First-principles data

Calculations on TiCa2GeO6 [I4/m] with rigid-ion Morse (force field) (remark: doubtful: the cell and its end members may not have kept one structure) yield an energy of mixing from CaTiO3 and CaGeO3 in the I4/mcm structure of 1.889 meV/atom.